Formula & Space group & System & Functional & Work function Φ [eV] \\
\hline
MnFe₃PtPd (110) surface & Pmm2 & 8.5 Å film & r2SCAN+rVV10 & 4.84 \\